First-principles data

Task: estimate the r²SCAN result for ZrNbAlC (P-3m1).
Answer: calculated density 5.82 g/cm3, energy above the convex hull of competing phases 72 meV per atom, energy of cohesion 6.48 eV per atom and DOS at the Fermi level 0.34 per eV per atom

Task: estimate the r2SCAN+U+rVV10 result for MnCO3·2H2O (C2/c).
Answer: net magnetization 0.0 Bohr magnetons per atom

Task: estimate the HSE result for the cesium iron fluoride Cs2FeF7 (I4/mmm).
Answer: cell volume per atom 20 A^3/atom

Task: estimate the GGA-PBE result for intermetallic TiTaOs2 (Cmmm).
Answer: net magnetization 0.0 Bohr magnetons per atom

Q: What does TASK give for germanium arsenide (R3m)?
A: The excess of the minimum direct energy gap over Eg (DFT, TASK functional) is 0.71 eV.

Q: What does the free ion's multiplets give for U4As3N4 (Amm2)?
A: The effective magnetic moment of the free f ion at room temperature is 3.7 μ_B.

Q: What does r²SCAN give for CaFe2AsN (Cmcm)?
A: The net magnetization is 0.0 Bohr magnetons per atom.

Task: estimate the r2SCAN with spin-orbit coupling in second variation result for the manganese vanadium fluoride MnVF4 (Cmmm).
Answer: orbital magnetic moment of the most magnetic atom (r2SCAN) 0.000 μ_B